crystal & symmetry & case & functional & result \\
\hline
W$_{5}$Ta$_{3}$ & P4/mmm & - & r²SCAN & lattice constant a 3.202 Å; lattice constant c 12.93 Å; density 18.31 g/cm³; mean distance to the nearest neighbour 2.758 Å; shortest distance between two atoms 2.729 Å \\
SnCs$_{3}$Sb$_{3}$ & Cm & - & r²SCAN & lattice constant a 19.12 Å; lattice constant b 4.423 Å; lattice constant c 7.590 Å; density 4.607 g/cm³; mean distance to the nearest neighbour 3.332 Å; mean distance from Sb to its 2 nearest neighbours 2.902 Å \\
Ni$_{3}$CoFe & P3m1 & Ga$_\text{Ni}$ (site 6 of 6), 16.7% Ga doping & GGA-PBEsol & lattice constant a 2.503 Å; lattice constant c 19.90 Å; mean distance from the doped site to its 12 nearest neighbours 2.497 Å; change in volume per atom 2.551 % \\
HgCd$_{6}$S$_{4}$Se$_{3}$ & R3m & In$_\text{Cd}$ (site 4 of 6), site fraction 1/18 & r²SCAN & lattice constant a 4.253 Å; lattice constant c 72.79 Å; mean distance from the doped site to its 4 nearest neighbours 2.601 Å; change in volume per atom 0.882 % \\